amorphous Ga₂O₃ network, one H2 molecule, at the bottleneck of one simulation cell, within a ring of 5 Ga and 5 O, centered 1.83 Å from the nearest atom of the unperturbed glass, shortest contact H···O 1.72 Å by r²SCAN+rVV10 (remark: not checked against measurements; a learned potential made the glass; bonds of the glass change; for the intact gas, which may also react with the glass) => energy barrier for permeation from the gas phase to the highest saddle point on the most favourable path through the glass 1.63 eV, Ea for diffusion (highest transition state on the easiest route through the glass vs. the most stable site) 1.40 eV, ZPE correction to the permeation barrier 0.21 eV
initially clean Mo(110) with 4.8 H atoms added per nm², recoil ejection of H from the surface, one trajectory with 3.246 eV imparted along the outward normal to the topmost atom, H, held to the surface by 3 H-Mo bonds, 0.84 nm² surface cell at 0 K by r²SCAN molecular dynamics => force pulling the H atom back toward the surface at 2.22 fs 1.66 eV/Å, force pulling the H atom back toward the surface at 4.79 fs 1.95 eV/Å, force pulling the H atom back toward the surface at 7.56 fs 1.69 eV/Å, force pulling the H atom back toward the surface at 12.47 fs 0.60 eV/Å, force pulling the H atom back toward the surface at 19.79 fs 0.24 eV/Å